Q: What does GGA-PBEsol give for a 5-atom Cu cluster on Ta(110) (unreacted with the surface) (remark: the same calculation in r2SCAN+rVV10 missed its lab check)?
A: The energy of the heaped or upright form less the flat-lying form is 0.95 eV.

Task: estimate the r²SCAN+rVV10 result for the band of the rock of CH3 bonded to Si (mixed with the antisymmetric Si-C stretch of CH3 bonded to Si; the 3rd highest in wavenumber of 3 such; 3 modes per cell) at the reacting site after the step O-H* + SiMe3(NMe2) → O-SiMe3* + HNMe2 on OH/H-terminated Ge(100)-(2×1) (one of each per dimer, all OH on the same side of the dimer row) (cell covering 1.3 square nanometres) (remark: the product may have lower forms).
Answer: minimum harmonic wavenumber among the band's modes 668 cm^-1 and position of the band's highest-lying mode in the harmonic approximation 689 cm^-1

Q: What does HSE give for tetragonal Sc2RuIn [P4/mmm, #123] (r²SCAN geometry)?
A: The ρ₀λ product along a (constant mean free path approximation) is 25.6 ×10⁻¹⁶ Ω m², the product of bulk resistivity and electron mean free path for current along c, with constant mean free path is 13.0 ×10⁻¹⁶ Ω m² and the ρ0λ from the directionally averaged conductivity in the constant-mean-free-path approximation is 19.3 ×10⁻¹⁶ Ω m².

Task: estimate the LDA result for Sr-site-substituted SrTiO3 in the perovskite structure (4 Ca per 8 f.u.) (one quasi-random cell, (001) film at -2% biaxial strain, space group P42mc, pseudocubic axes a ≤ b, single domain at 0 K and fixed strain) (remark: the same calculation in r2SCAN+rVV10 missed its lab check; the perovskite cell's tilts and polarity may come from its cation order; for one orientation of the dopants; the cell is polar, so this may be a frozen ferroelectric's response; r2SCAN+rVV10 missed a lab check of how strain shifts anatase's soft mode; omits the quantum motion that keeps real SrTiO3 non-polar).
Answer: induced polarization along the film normal at E = 1 MV/cm (softer bias polarity) 3.45 μC cm⁻² and volumetric energy storage density (ESD) at 1 MV/cm across the film thickness in the softer bias polarity 1.76 J/cm³

Q: What does PBEsol (partly with r²SCAN force constants) + T-matrix and Boltzmann transport give for titanium incorporated on the indium sublattice (TiIn) in cubic In2O3 (In site with C2 symmetry, charge state +1, free-carrier scattering neglected, defect concentration 1 × 10²⁰ cm⁻³) (remark: the same calculation in r2SCAN missed its lab check on dopants that give free carriers; the defect's scattering is probably a little low)?
A: The average inverse phonon lifetime due to defects at 0.5 THz is 0.016 ns⁻¹, the average inverse phonon lifetime due to defects at 1 THz is 0.26 ns⁻¹, the average inverse phonon lifetime due to defects at 1.5 THz is 1.3 ns⁻¹, the average inverse phonon lifetime due to defects at 2 THz is 4.4 ns⁻¹, the average inverse phonon lifetime due to defects at 3 THz is 26 ns⁻¹ and the average inverse phonon lifetime due to defects at 4 THz is 43 ns⁻¹.

Task: estimate the ωB97M-V//r²SCAN+rVV10 result for Mo(CO)6 adsorbed on a full inhibitor layer of ethanol (bound by EtOH + OH* → C2H5O* + H2O; 5.4 per nm²), less one molecule per cell, on amorphous Al2O3 with 7.2 OH per nm² (1.11 nm² cell) (remark: not checked against measurements; one patch of a glass that a learned potential made; the slab has a lower form).
Answer: molecular adsorption energy (negative if bound) -0.81 eV

Q: What does HSE give for monoclinic (P21/c) HfO2 with N on 1.56% of the anion sites and F on 1.56% of the anion sites (stress-free, Hf32O62NF cell)?
A: The ⟨ε^S⟩, static relative permittivity is 16.8, the ε_min^S (static, smallest principal value) is 14.4, the second-largest principal static permittivity at constant strain is 17.4 and the largest principal static dielectric constant at fixed strain is 18.8.

Q: What does r²SCAN give for a Zn atom (bonded to 4 O; 3.61 Å from the defect) at an O vacancy (charge 0; the missing O was bonded to 2 Ga and 1 Zn; nearest metals Ga at 1.7 Å, Ga at 1.8 Å, Zn at 1.9 Å, Zn at 2.9 Å and Zn at 3.6 Å) in low-density a-InGaZnO4 model with ρ = 5.24 g·cm⁻³ (remark: not checked against measurements; a learned potential made the glass; with the core hole its sign may differ)?
A: The Zn 1s BE shift (initial state only) vs. mean Zn BE of the defect-free film is 0.01 eV and the defect-induced initial-state shift in the Zn 1s binding energy of the same atom is 0.06 eV.